Simulation summary

We ran r2SCAN on V_O–H complex near the a-Al2O3/a-In3GaZn2O8 interface (0.6 angstroms inside the In3GaZn2O8 (amorphous) from interface 2) (remark: one site in one model; a lower structure may be missing; the passivant doesn't stay bonded at the defect; not checked against measurements) and found that its energy change on passivation, atoms exchanged with H2 molecules, Fermi level at midgap of amorphous In3GaZn2O8 (negative if exothermic) is -1.18 eV. When BO* on Al/Ir-terminated IrAl(110) is calculated with rev-vdW-DF2 (remark: this method missed its lab check), the ΔE_f (vs. BH3(g), H2O(g), H2(g)) is -2.32 eV. When aqueous C7H3NO4²⁻ (singlet; ligand, in any protonation state: dipicolinate) is calculated with ωB97M-V/SMD//B3LYP-D4 with no outer waters, the minimum donor-atom IAO partial charge is -0.77 e. When the reaction NH2* + H* → NH3(g) (recombinative desorption) at two neighbouring top atoms (Ga-NH2 and Ga-H) on otherwise H-terminated In0.25Ga0.75N(0001) (0.75 ML H coverage, 1.11 nm² surface cell) is calculated with r2SCAN+rVV10 (remark: one random arrangement of the alloy), the d(N–H) at the TS (bond formed) is 1.43 angstrom, the TS bond length of the Ga–H bond that is cleaved is 1.81 angstrom, the TS bond length of the Ga–N bond that is cleaved is 1.94 angstrom and the lower-bound estimate of the transition structure's imaginary frequency is 1220 cm⁻¹.